{"formula": "palmierite-type Ba3Nb2O8", "case": "Ge incorporated on the Nb sublattice, sublattice concentration 1/4", "xc": "PBEsol+SOC", "net spin moment of the cell [μB]": 1, "largest spin moment on one atom [μB]": 0.303, "largest orbital moment on one atom, in size [μB]": 0.057}
{"formula": "Ta-Ru-Rh compound Ta6Ru5Rh", "sg": "#12", "case": "(1 0 0) slab, 18.7 Å thick", "xc": "PBEsol", "surface energy [J/m²]": 3.1}
{"formula": "Zr-Nb-Ru compound ZrNbRu2", "sg": "#225", "xc": "rev-vdW-DF2", "density of states within about 0.2 eV of the Fermi level [states/eV per atom]": 0.982, "mean Fermi velocity [10⁵ m/s]": 3.461}
{"formula": "C2HfN2Nb3", "sg": "#8", "case": "(0 1 0) slab, 7.7 Å thick", "xc": "HISS", "density of states within about 0.2 eV of the Fermi level [states/eV per atom]": 0.284}
{"formula": "Ta-Ru-Pt compound Ta2RuPt", "sg": "#12", "xc": "AM05", "calculated band gap [eV]": 0.0}
{"formula": "Ti-W-Al compound Ti2WAl9", "sg": "#69", "xc": "r²SCAN", "mean distance from W to its 12 nearest neighbours [Å]": 2.791}
{"formula": "zinc blende MgSe", "case": "Re incorporated on the Mg sublattice, sublattice concentration 1/27", "xc": "LC-ωPBE", "net spin moment of the cell [μB]": 1, "largest spin moment on one atom [μB]": 0.729}
{"formula": "GeS4Se4Sn3", "case": "N incorporated on the S sublattice (site 3 of 4) in a sheet, sublattice concentration 1/12", "xc": "r²SCAN", "lattice constant a [Å]": 3.638, "lattice constant b [Å]": 12.74, "height between the outermost atoms [Å]": 3.475, "mean distance from the doped site to its 3 nearest neighbours [Å]": 2.113, "change in area per atom [%]": -1.947}
{"formula": "Cu2HfS3 (copper hafnium sulfide)", "sg": "#12", "xc": "PBEsol", "shear modulus (Hill average) [GPa]": 26.22, "Young's modulus (Hill average) [GPa]": 69.01, "Poisson's ratio (Hill average)": 0.316, "longitudinal speed of sound in a polycrystal [km/s]": 3.948, "transverse speed of sound in a polycrystal [km/s]": 2.048}
{"formula": "BaIn3Bi", "case": "(100) film, about 7 Å thick", "xc": "SOGGA", "work function [eV]": 3.5}
{"formula": "Ba-Rh-In compound BaRh2In", "sg": "#166", "case": "(10-10) slab, 8.0 Å thick", "xc": "r²SCAN+SOC", "work function [eV]": 3.3}
{"formula": "V-Cu-Ni compound V2CuNi5", "sg": "#65", "xc": "SevenNet-l3i5 (machine-learned potential)", "remark": "doubtful: the cell and its end members may not have kept one structure", "energy of mixing from VNi3 and VCu3 in the I4/mmm structure [meV/atom]": 5.526}
{"formula": "Ti-Rh-Al compound TiRh2Al", "sg": "#139", "xc": "r²SCAN+SOC", "density of states within about 0.4 eV of the Fermi level [states/eV per atom]": 0.374}
{"formula": "BGa2InNP3", "sg": "#1", "xc": "TPSS", "calculated band gap [eV]": 0.5}
{"formula": "F2MnS2Sr2", "sg": "#115", "case": "Fe incorporated on the Mn sublattice, sublattice concentration 1/4", "xc": "GW (G0W0@r²SCAN)", "calculated widest gap near the Fermi level [eV]": 1.856, "calculated gap between filled and empty levels [eV]": 1.783}
{"formula": "Al2O7Si2", "sg": "#12", "expt.": "Al2O7Si2 (phase not stated): formation enthalpy = -767.5 kcal/mol, or -3.026 eV/atom (298 K)", "xc": "PBEsol", "formation energy [eV per atom]": -2.9}
{"formula": "Pd12Au3Sb (palladium gold antimonide)", "sg": "#123", "case": "neutral antisite Au on the Pd sublattice (site 5 of 5), pure-element reservoirs, 32-atom supercell", "xc": "r²SCAN", "formation energy [eV]": 0.2}
{"formula": "V-Mo compound VMo7", "sg": "#166", "case": "Hf incorporated on the vanadium sublattice, sublattice concentration 1/4", "xc": "optPBE-vdW", "remark": "doubtful: it includes the strain energy of another functional's geometry", "substitution energy [eV]": 0.1}
{"formula": "K2CuNbS4 (potassium copper niobium sulfide)", "sg": "#70", "case": "(1 0 0) slab, 5.5 Å thick", "xc": "PBEsol", "surface energy [J/m²]": 1.0}
{"formula": "AsCuSe2", "sg": "#33", "case": "(1 0 0) slab, 3.8 Å thick", "xc": "r²SCAN", "calculated smallest direct gap [eV]": 0.705}
{"formula": "As2Ga4NSb", "sg": "#121", "xc": "PBEsol", "bulk modulus [GPa]": 81}
{"formula": "Cu-Sn-Pb compound Cu4Sn3Pb5", "sg": "#215", "xc": "SOGGA", "calculated band gap [eV]": 0.0}
{"formula": "Rh-Pt compound Rh4Pt", "sg": "#87", "case": "neutral antisite Pt on the Rh sublattice, 30-atom supercell", "xc": "HSEsol", "density of states within about 0.4 eV of the Fermi level [states/eV per atom]": 1.024}
{"formula": "Ba-In-Bi compound BaIn4Bi2", "sg": "#136", "xc": "PET-MAD-S 1.6 (machine-learned potential)", "elastic constant C44 [GPa]": 1.91, "Poisson's ratio (Hill average)": 0.435, "longitudinal speed of sound in a polycrystal [km/s]": 2.188, "transverse speed of sound in a polycrystal [km/s]": 0.741, "elastic Debye temperature [K]": 79.00}
{"formula": "La2AgZn4Ge3 (lanthanum silver zinc germanide)", "sg": "#21", "case": "In incorporated on the Ge sublattice (4-fold site), sublattice concentration 1/9", "xc": "optB88-vdW", "density of states within about 0.4 eV of the Fermi level [states/eV per atom]": 0.329}
{"formula": "SrI2 (strontium iodide)", "sg": "#166", "case": "two-dimensional structure, 1L", "xc": "r²SCAN+D4", "mean electron effective mass [electron masses]": 0.61}
{"formula": "KCuTe", "sg": "P63/mmc", "case": "Pb substituting for Cu, 1 in 8", "xc": "LDA", "remark": "doubtful: the moment doesn't fit the electron count, so bands are partly filled on this k-mesh", "calculated widest gap near the Fermi level [eV]": 0.390, "calculated gap between filled and empty levels [eV]": 0.000}
{"formula": "Hf3S6Se4Zr2", "sg": "#156", "case": "Sc incorporated on the Zr sublattice (next to 6 S), sublattice concentration 1/6", "xc": "DD-RSH-CAM", "calculated gap between filled and empty levels [eV]": 0.000}
{"formula": "La-Ni-Cu compound LaNi6Cu6", "sg": "#12", "case": "neutral Cu monovacancy (site 3 of 3), pure-element reservoirs, 26-atom supercell", "xc": "LDA", "remark": "doubtful: it includes the strain energy of another functional's geometry", "formation energy [eV]": 1.4}
{"formula": "Y-Pd-Ag-Ga compound Y4PdAg2Ga", "sg": "#166", "xc": "r²SCAN+rVV10", "density of states within about 0.4 eV of the Fermi level [states/eV per atom]": 0.601}
{"formula": "HNSr2", "sg": "#166", "case": "(11-20) slab, 13.2 Å thick", "xc": "PBEsol+D3(BJ)", "electron affinity [eV]": 1.4}
{"formula": "BrCl2Rb", "sg": "#194", "case": "Te incorporated on the Br sublattice, sublattice concentration 1/8", "xc": "LDA", "remark": "doubtful: it includes the strain energy of another functional's geometry", "substitution energy [eV]": 1.4}